Within r²SCAN+SOC, monoclinic C4H18Cl3GdN6O8 (C2/c) is found to have a magnetocrystalline anisotropy constant of 0.016 MJ/m³ and a magneto-crystalline anisotropy energy E_MCA of 0.042 meV per magnetic atom.
Within r²SCAN+SOC, orthorhombic intermetallic NbCoRhIr (Pmmm) is found to have a magnetocrystalline anisotropy constant of 0.094 MJ/m³ and a magneto-crystalline anisotropy energy E_MCA of 0.033 meV per magnetic atom.
Within r²SCAN+SOC, rhombohedral intermetallic Fe6Pd12Cu (R-3) is found to have a magnetocrystalline anisotropy constant of -0.23 MJ/m³ and a magneto-crystalline anisotropy energy E_MCA of -0.064 meV per magnetic atom.
rhombohedral intermetallic Hf2ZrTaCo8 (R3m) was studied in r²SCAN+SOC, where its magnetocrystalline anisotropy constant equals 0.060 MJ/m³ and its magneto-crystalline anisotropy energy E_MCA equals 0.0076 meV per magnetic atom.
tetragonal Al2PtNiCo2Mn2 (P-4m2) was studied in r²SCAN+SOC, where its magnetocrystalline anisotropy constant equals -0.50 MJ/m³ and its magneto-crystalline anisotropy energy E_MCA equals -0.063 meV per magnetic atom.
tetragonal intermetallic Cr2MnPd9 (P4/mmm) was studied in r²SCAN+SOC, where its magnetocrystalline anisotropy constant equals -0.13 MJ/m³ and its magneto-crystalline anisotropy energy E_MCA equals -0.047 meV per magnetic atom.
Within r²SCAN+SOC, Co2Rh3 (Immm) is found to have a magnetocrystalline anisotropy constant of 0.42 MJ/m³ and a magneto-crystalline anisotropy energy E_MCA of 0.083 meV per magnetic atom.
Within r²SCAN+SOC, MgFe2P2 (I4/mmm) is found to have a magnetocrystalline anisotropy constant of 0.49 MJ/m³ and a magneto-crystalline anisotropy energy E_MCA of 0.098 meV per magnetic atom.